Calculated properties

When Al (Fm-3m) is measured, the work function is 4.26 eV.
Q: What does rev-vdW-DF2 give for the (10-11) surface of hcp Al [P63/mmc] (15.3 Å film)?
A: The workfunction is 4.32 eV.

Q: What does LDA give for the (10-10) surface of Mg2FeGa3 [P63/mmc] (9.0 Å film)?
A: The magnetic moment per atom is 0.20 μB per atom.